Calculated properties

Formula & Symmetry & Case & Functional & Remark & Result \\
\hline
Ba3HfZr2Sb6 & C2/m & - & LDA & - & density of states within about 0.4 eV of the Fermi energy 0.317 states/eV per atom \\
Al3Ti5 & I4/mcm, #140 & on the lattice of Zr5Al3 & GAM & doubtful: the average over energy may be far from the value at the Fermi level itself, and can even change the other way & density of states within about 0.4 eV of the Fermi energy 1.412 states/eV per atom \\
V2Mo2Se3Te5 & Cm & at 8 GPa & vdW-DF2 & - & density of states within about 0.4 eV of the Fermi energy 0.607 states/eV per atom \\
Mn5Au6 & Immm, #71 & at 16 GPa & r²SCAN & - & density of states within about 0.4 eV of the Fermi energy 0.402 states/eV per atom; spin polarisation near the Fermi level 3.93 %; maximum local spin moment 3.938 μB \\
Pd9Mn7 & I4/mmm, #139 & -1.2% biaxial strain in the (110) plane & PBEsol & not the ground state & density of states within about 0.4 eV of the Fermi energy 0.492 states/eV per atom; spin polarisation near the Fermi level -19.73 %; maximum local spin moment 3.882 μB; total energy per atom referenced to zero strain 3.208 meV atom⁻¹; mean in-plane normal stress in the tension-positive convention -2.793 GPa \\
CuCoC4N4Se4 & I-4 & - & r²SCAN & - & density of states within about 0.4 eV of the Fermi energy 0.425 states/eV per atom; spin polarisation near the Fermi level -36.79 %; maximum local spin moment 2.611 μB \\
Fe6C3N2 & R-3m, #166 & at 2 GPa & PBEsol & - & density of states within about 0.4 eV of the Fermi energy 0.789 states/eV per atom \\
ZrSeTe & P2/m & - & LDA & - & density of states within about 0.4 eV of the Fermi energy 0.243 states/eV per atom \\
NiIr3Si2 & P-4m2, #115 & - & LAK & - & density of states within about 0.4 eV of the Fermi energy 0.555 states/eV per atom \\
Mo2HfSi3C6 & P3m1, #156 & - & PBEsol & - & density of states within about 0.4 eV of the Fermi energy 0.309 states/eV per atom \\
Nb3HfO8 & Pmmm & +2% uniaxial strain along [100] & PBEsol & - & density of states within about 0.4 eV of the Fermi energy 0.507 states/eV per atom; total energy per atom referenced to zero strain 3.557 meV atom⁻¹; uniaxial stress σ (positive in tension) 4.707 GPa \\
Ni8Co4Fe & C2/m, #12 & at 4 GPa & HSE12 & - & density of states within about 0.4 eV of the Fermi energy 0.285 states/eV per atom; spin polarisation near the Fermi level -32.91 %; maximum local spin moment 3.373 μB \\